Computed values

## Hf2Zr2CrN5 (Immm), no spin
HSE06 results
density of states within about 0.4 eV of the Fermi level: 0.256 states/eV per atom

## rhombohedral SnHg4Se5 (R-3m)
r²SCAN results
density: 8.977 g/cm³
mean distance to the nearest neighbour: 2.839 Å
lattice constant a: 4.108 Å
lattice constant c: 49.98 Å
mean distance from the Hg site to its 6 nearest neighbours: 2.906 Å

## tetragonal Ga2AsBi (I-42d), at p = 3 GPa
AM05 results
volume: 26.1 Å³/atom

## tetragonal IrLa2O5 (I4/m)
optB88-vdW results
remark: doubtful: it includes the strain energy of another functional's geometry
formation energy: -2.78 eV/atom

## triclinic Cu6Pt5Ni3Co2 (P1), P1 ordered phase, 41% dissimilar pairs
r²SCAN results
formation energy: -0.01 eV/atom

## orthorhombic In2Fe5Si (Fmmm)
PBEsol results
remark: not the ground state
formation energy: 0.02 eV/atom

## Pb2CuO2ClBr (I4mm)
MACE-MPA-0 (machine-learned potential) results
volume: 21.1 Å³/atom

## CsIF6 (R-3m)
SevenNet-0 (machine-learned potential) results
lowest optical phonon at the zone centre (negative if imaginary): -141.3 cm⁻¹

## KAgO2 (Cmcm)
PBEsol results
remark: doubtful
hole mass (harmonic mean over directions): 2.604 m_e

## tetragonal Fe2VCSn (P4/mmm)
PBEsol results
remark: not the ground state
bulk modulus: 165 GPa

## Al4S4BrClI2 (P1)
rev-vdW-DF2 results
hole mass (harmonic mean over directions): 0.719 m_e

## CrMnPt4Al2 (P4mm)
PBEsol results
volume: 14.2 Å³/atom